Compound; Symmetry; Functional; Average distance d_avg from In to the 13 nearest atoms [Å]
Ca4InAuN2; Amm2; PBEsol; 3.385